Calculated properties

[rev-vdW-DF2] the reaction Ta(CH3O)3N* + H* → Ta(CH3O)2N* + CH3OH* on N-terminated ε-TaN(10-11) (remark: the saddle is only one stage's, and another may be higher; DFT didn't follow the whole path): d_TS(Ta-O), breaking bond = 2.22 Å, TS O···H distance (bond formation) = 1.25 Å, magnitude of the TS imaginary frequency with the slab atoms held fixed = 1239 1/cm, net atomic Bader charges summed over the adsorbate in the transition state = -0.67 e, ΔZPE‡ (forward) = -0.08 eV